{"compound": "otherwise H-covered 4H-SiC(0001) with bilayer steps", "system": "reaction H(g) + NH2* → NH* + H2(g) (abstraction by a radical) at a surface C atom at a step's edge, a neighbouring C bears H, 2.62 nm² cell", "method": "ωB97M-V//r2SCAN+rVV10", "remark": "r2SCAN+rVV10 missed its lab check on barriers", "Ea (relative to the adsorbed state) [eV]": 0.27, "TS energy vs. separated reactants [eV]": 0.30, "reverse barrier height with respect to the products in their adsorbed state [eV]": 0.88, "overall kinetic barrier for reaction and desorption (largest cumulative climb between any state and a later one) [eV]": 0.30}